DFT results

compound, space group, system, method, remark, result, observed
orthorhombic BaPbS2O8, "Pmc21, No. 26", "neutral sulfur monovacancy (V(S)) (site 2 of 2), 24-atom supercell", DFT-PBE, -, net spin magnetic moment per cell 2 μB; maximum local spin moment 0.571 μB, -
cubic NbCo2, "Fd-3m, No. 227", "platinum substituting for cobalt (Pt(Co)), 1/16 substitution", PET-OMat-S (machine-learned potential), -, substitution energy E_sub -0.45 eV, -
rhombohedral BeGePAs, "R3m, No. 160", "(11-20)-oriented surface, 3.8 Å thin film", DFT (LDA), -, ionization potential (IP) 5.77 eV, -
monoclinic Co5Ag2, "C2/m, No. 12", -, DFT-PBE, -, electronic DOS in a window of about ±0.4 eV centered on the Fermi energy 0.959 states/eV per atom; DOS spin polarization near E_F -65.80 %; maximum local spin moment 1.804 μB, -
tetragonal SrSnPb2, "P4/mmm, No. 123", -, WC, -, bulk modulus B_0 41 GPa, -
ZnCoBr4, -, sheet, DFT-r2SCAN, -, ionization potential (IP) 6.83 eV, -
tetragonal Sr2TiNbO6, "I4/m, No. 87", "(100)-oriented surface, 5.6 Å thin film", DFT-PBE, -, average distance from each atom to its closest neighbor 1.997 Å; slab thickness d between the centres of the outermost atoms 5.125 Å; min. internuclear distance 1.758 Å, -
orthorhombic AuCuIn8, "C222, No. 21", -, PET-MAD-S 1.6 (machine-learned potential), -, atomic volume 23.8 Å³/atom, -
beta-silicon nitride, "P63/m, No. 176", "neutral nitrogen monovacancy (V(N)) (site 1 of 2), 28-atom simulation cell, Si-rich chemical potentials", PBE+D3, doubtful: it includes the strain energy of another functional's geometry, formation energy 3.79 eV, -
Ca8BiSb3O2, Amm2, -, DFT-r2SCAN, -, calculated density 4.239 g cm⁻³; average distance from each atom to its closest neighbor 2.697 Å; lattice constant a 6.657 Å; cell length b 6.657 Å; lattice parameter c 16.39 Å; Sb–neighbour distance averaged over the 9 closest atoms 3.299 Å, -
B19 MgCd, -, "aluminum substituting for cadmium (Al(Cd)), 1/16 substitution", DFT-PBE, -, average distance from the impurity site to the 12 nearest atoms 3.094 Å; ΔV_atom/V_atom -0.615 %, -
rhombohedral ReAg2Cl6, "R-3, No. 148", "neutral antisite silver on the rhenium sublattice (Ag(Re)), 36-atom cell, chemical potentials of the pure elements", rVV10, not the ground state, formation energy 1.29 eV, -
wurtzite indium(III) nitride, -, "(11-20)-oriented surface, 7.1 Å thin film", DFT-PBEsol, -, surface energy 1.42 J/m^2, -
CsCl-type AlPt, -, "(110)-oriented surface, 6.5 Å thin film", DFT-PBE, -, vacuum work function 4.64 eV, -
trigonal PtSeTe, "P3m1, No. 156", "(11-20)-oriented surface, 9.8 Å thin film", DFT-PBE, -, electronic DOS in a window of about ±0.2 eV centered on the Fermi energy 0.290 states/eV per atom, -
monoclinic HfZrTi2Si8, "Cm, No. 8", "neutral antisite titanium on the silicon sublattice (Ti(Si)) (site 2 of 6), 24-atom supercell", DFT-r2SCAN, -, electronic DOS in a window of about ±0.4 eV centered on the Fermi energy 0.282 states/eV per atom, -
D019 Zr3Al, -, "(0001)-oriented surface, 5.0 Å thin film", rSCAN, doubtful: it includes the strain energy of another functional's geometry, surface energy 1.73 J/m^2, -
rhombohedral ScAl3O6, "R3, No. 146", "neutral oxygen monovacancy (V(O)) (site 1 of 2), 40-atom cell, chemical potentials of the pure elements", DFT (LDA), doubtful: it includes the strain energy of another functional's geometry, formation energy 7.44 eV, -
trigonal NiZnSn2, "P-3m1, No. 164", "(10-10)-oriented surface, 3.6 Å thin film", DFT-PBEsol, -, surface energy 0.89 J/m^2, -
monoclinic Nb2Pt2SSe7, "Pm, No. 6", -, MS2, doubtful: it includes the strain energy of another functional's geometry, formation energy from the elements -0.53 eV atom⁻¹, -
ZrMoS4, P-6m2, "neutral Mo-on-Zr antisite, 54-atom cell", r2SCAN+D3(BJ), -, average outward displacement of the defect's nearest neighbors -0.122 Å; maximum displacement of a host atom from its unrelaxed position 0.134 Å, -
VWCo2Si2, Pmc21, "(010) surface, 6.8 Å film", DFT-PBEsol, -, surface energy 3.18 J/m^2, -
CsPbBr2Cl, P4/mmm, -, DFT-PBE, -, directionally averaged hole effective mass (harmonic mean) 0.175 mₑ, -
rhombohedral La2WO6, "R-3, No. 148", "(11-20)-oriented surface, 12.8 Å thin film", DFT-PBE, -, electron affinity χ 2.76 eV, -
tetragonal NiAl4, "I4/m, No. 87", "(001)-oriented surface, 3.9 Å thin film", DFT-PBE, -, theoretical band gap E_g 0.00 eV, -
tetragonal CsTlClI, "P4mm, No. 99", "(110)-oriented surface, 13.7 Å thin film", DFT-r2SCAN, -, electron affinity χ 1.73 eV, -
Na6SiTe, P-6m2, "(11-20) surface, 5.3 Å film", DFT-PBE, -, ionization potential (IP) 1.71 eV, -
bcc cobalt, -, -, DFT-PBE, -, net spin moment 1.74 μB/atom, saturation moment per atom = 1.41 μB (bcc)
FeSb2, -, "(010) film, about 13 Å thick", DFT-PBE, doubtful, vacuum work function 4.51 eV, -
MoN, P63/mmc, "neutral N vacancy, 32-atom cell", DFT (LDA), -, electronic DOS in a window of about ±0.4 eV centered on the Fermi energy 0.447 states/eV per atom, -
trigonal Si2CGe, "P3m1, No. 156", -, DFT (LDA), -, electronic DOS in a window of about ±0.4 eV centered on the Fermi energy 0.171 states/eV per atom, -
SnGeC2, R3m, -, DFT-PBE, -, lattice constant a 3.434 Å; lattice parameter c 16.86 Å; calculated density 6.232 g cm⁻³; average distance from each atom to its closest neighbor 2.042 Å; Ge–neighbour distance averaged over the 4 closest atoms 2.054 Å, -